DFT results

| Compound | Case | Method | Remark | Result |
|---|---|---|---|---|
| bare (110) face of NiAl | N atom (bonded to 2 C and Al) of intact adsorbed Al(NMe2)3, θ = 1.08 nm⁻² | r2SCAN ΔSCF on r2SCAN+rVV10 geometries | its lab check passed, but had no case like this; the hole is probably overscreened in this small cell | N 1s core-level binding energy relative to E<sub>F</sub> (calibrated against one experimental peak) 397.56 eV |
| bare α-Al2O3(0001) | N atom (bonded to C and W) of intact adsorbed W(NtBu)2(NMe2)2, coverage 0.73 per nm² | r2SCAN ΔSCF on r2SCAN+rVV10 geometries | its lab check passed, but had no case like this; less sure, as electrons probably drifted into a level that the hole pulls down | N 1s binding energy (referenced to the vacuum level of the adsorbate-free surface, calibrated to one measured line) 403.39 eV |
| hydroxylated monoclinic HfO2(-111), with 2.3 terminal OH and 2.3 bridging OH per nm² | N atom (bonded to 2 H and C, and to Hf of the surface; donating an H bond to O) of intact adsorbed aniline, coverage 0.76 per nm² | r2SCAN ΔSCF on r2SCAN+rVV10 geometries | its lab check passed, but had no case like this | N 1s binding energy (referenced to the vacuum level of the adsorbate-free surface, calibrated to one measured line) 404.83 eV |
| β-Si<sub>3</sub>N<sub>4</sub>(0001) surface with 6.0 NH<sub>2</sub> and 6.0 NH groups per nm² | surface N atom (bonded to H and Si, and to Si of the adsorbate; donating an H bond to N; level with the adsorbate-free surface's top heavy atom) beside the adsorbed product of the step N-H* + Si2Cl6 → N-Si(SiCl3)Cl2* + HCl (SiCl3 = trichlorosilyl), θ = 0.67 nm⁻² | r2SCAN ΔSCF on r2SCAN+rVV10 geometries | its lab check passed, but had no case like this; the product may have lower forms | N 1s binding energy (referenced to the vacuum level of the adsorbate-free surface, calibrated to one measured line) 401.74 eV; binding energy offset of the nitrogen 1s photoemission peak from the substrate's own peak 1.32 eV; initial-state part of BE(N 1s) − BE(substrate N 1s) 1.08 eV; final-state term of ΔE<sub>B</sub>(N 1s) relative to the substrate peak 0.24 eV |
| hydroxylated (-111) face of monoclinic-phase ZrO<sub>2</sub> bearing 4.5 bridging OH groups per square nanometer | N atom (bonded to 2 H and C, and to Zr of the surface; donating an H bond to O) of intact adsorbed aniline, θ = 0.75 nm⁻² | r2SCAN ΔSCF on r2SCAN+rVV10 geometries | its lab check passed, but had no case like this; a bond of the surface opens | N 1s binding energy (referenced to the vacuum level of the adsorbate-free surface, calibrated to one measured line) 404.40 eV |
| bare Mo(110) | N atom (bonded to 2 C and Zr) of intact adsorbed Zr(NMe2)4, coverage 0.89 per nm² | r2SCAN ΔSCF on r2SCAN+rVV10 geometries | its lab check passed, but had no case like this; the hole is probably overscreened in this small cell; a charge-transfer final state, so the main line may lie higher | N 1s core-level binding energy relative to E<sub>F</sub> (calibrated against one experimental peak) 398.22 eV |
| bare (100) face of TiN | surface N atom (bonded to 5 Ti, and to Hf of the adsorbate; 0.1 Å above the adsorbate-free surface's top heavy atom) beside the adsorbed product of the step Hf(NMe2)4 → Hf(NMe2)3* + NMe2*, θ = 0.86 nm⁻² | PBEsol ΔSCF on r2SCAN+rVV10 geometries | its lab check passed, but had no case like this; the program warned about the relaxation's electronic state; the product may have lower forms | N 1s core-level binding energy relative to E<sub>F</sub> (calibrated against one experimental peak) 397.68 eV; binding energy offset of the nitrogen 1s photoemission peak from the substrate's own peak 0.24 eV |
| amorphous Al<sub>2</sub>O<sub>3</sub> film with TiN(001) top and bottom electrodes | mean line of the regular N atoms inside the electrode in a stack | PBEsol ΔSCF on r2SCAN geometries | one small model of the interface; the stack has a lower, rebuilt form | N 1s core-level binding energy referenced to E<sub>F</sub> and calibrated against one experimental peak 397.37 eV |
| pristine Rh(111) | N atom (bonded to 3 H, and to Rh of the surface) of intact adsorbed NH3, θ = 1.01 nm⁻² | r2SCAN ΔSCF on r2SCAN+rVV10 geometries | - | N 1s core-level binding energy relative to E<sub>F</sub> (calibrated against one experimental peak) 400.04 eV |
| α-cristobalite SiO2(101) with 4.9 single silanols per nm² | N atom (in a molecule with no bond to the surface; bonded to 2 C and Si; one of 2 alike) of intact adsorbed SiH(NMe2)3, coverage 0.61 per nm² | HSE06 ΔSCF on r2SCAN+rVV10 geometries | its lab check passed, but had no case like this | N 1s binding energy (referenced to the vacuum level of the adsorbate-free surface, calibrated to one measured line) 403.77 eV |
| pristine W(110) | N atom (bonded to 2 C, and to W of the surface) of intact adsorbed pyridine, θ = 0.88 nm⁻² | PBEsol ΔSCF on r2SCAN+rVV10 geometries | its lab check passed, but had no case like this | N 1s core-level binding energy relative to E<sub>F</sub> (calibrated against one experimental peak) 398.19 eV |
| Si(100)-(2×1), with one OH and one H on each dimer, and every OH on the same side of the row | N atom (bonded to 3 Si of the surface) of reacted NF3 (split into N (on Si) and 3 × F (on Si)), coverage 0.85 per nm² | PBEsol ΔSCF on r2SCAN+rVV10 geometries | other products may be lower | N 1s binding energy (referenced to the vacuum level of the adsorbate-free surface, calibrated to one measured line) 401.60 eV |